Computed values

Task: estimate the DFT (r2SCAN) result for Pt15RuSe16 (space group Fmmm).
Answer: maximum on-site magnetic moment 1.46 Bohr magnetons, saturation magnetisation μ_0M_s 0.00 T and energetic preference for ferromagnetism over the lowest-lying alternative ordering -4 meV per magnetic atom

Q: What does DFT (r2SCAN) give for Ca3V2O7 (space group Cmc21) (remark: the magnetic order is undecided)?
A: The maximum on-site magnetic moment is 0.85 Bohr magnetons and the saturation magnetisation μ_0M_s is 0.17 T.